Within GFN1-xTB (tight binding), Si2GeN4 [P2_1/m] (biaxially strained by +2.4% in the (100) plane) is found to have an electron effective mass of 0.87 m_e.
Within DFT (r2SCAN), an isolated sheet of Al2TeSe is found to have an electron effective mass of 0.43 m_e.
A sheet of GaS was studied in PW91, where its electron effective mass equals 0.22 m_e.
Within revPBE, 4H-SiC is found to have an electron effective mass of 0.35 m_e. In the lab, it shows an electron mass of 0.36 m_e (4H, 300 K).
Within rev-vdW-DF2, Sc6Se2Te7 [C2/m] (remark: doubtful) is found to have an electron effective mass of 0.49 m_e.
Within DFT (PBEsol), SnSi2Ge3 [Imm2] (remark: doubtful: the gap is so narrow that the bands may be inverted) is found to have an electron effective mass of 0.26 m_e.
Al3BN4 [Pm] was studied in LAK, where its electron effective mass equals 0.39 m_e.
Within DFT-LDA, In2GeHfO7 [Cm] is found to have an electron effective mass of 0.36 m_e.
Mo4Se3S5 [Cm] (biaxially strained by -1.2% in the (100) plane) was studied in GFN1-xTB (tight binding) (remark: doubtful: it relaxed to a cell whose proportions differ from the given one's by over 8%), where its electron effective mass equals 0.94 m_e.
Within DFT-LDA, an isolated sheet of ScTeCl (+2% uniaxial strain along the shortest lattice vector, other dimensions fixed) is found to have an electron effective mass of 0.89 m_e.
Within DFT (PBEsol), PbH2 [P41212] is found to have an electron effective mass of 0.40 m_e.
Within DFT-LDA, MgZnSSe [P3m1] is found to have an electron effective mass of 0.16 m_e.